Formula & Case & Method & Shortest Ti-Rh contact [Å] & Bader partial charge on the Ti solute [e] & Additional expansion perpendicular to the boundary plane vs. the clean boundary [Å] \\
\hline
Ti segregated to the Σ11 (113)[1$\bar{1}$0] symmetric tilt GB in face-centred cubic Rh & on Rh sites, solute coverage 2.78 atoms/nm² & DFT (r2SCAN) & 2.46 & 1.54 & 0.01 \\